DFT results

When In (distorted ccp, I4/mmm) is measured, the density is 7.31 g/cm³. At the DFT-PBEsol level, indium [I4₁/amd] shows a ρ of 7.282 g cm⁻³, an average nearest-neighbor distance ⟨dNN⟩ of 3.025 Å, a unit-cell edge length a of 5.853 Å, a unit-cell parameter c of 3.057 Å and a mean bond length between the In site and its 6 nearest neighbours of 3.035 Å.
At the DFT (r2SCAN) level, cobalt rhodite [Fd3̄m] (+2% (001) biaxial strain) shows a ρ of 6.990 g cm⁻³, an average nearest-neighbor distance ⟨dNN⟩ of 2.008 Å, a shortest center-to-vertex distance in the O coordination polyhedron of 1.991 Å, a maximum first-shell bond length around oxygen of 2.067 Å and an εzz (z normal to the (001) plane) of -2.369 %.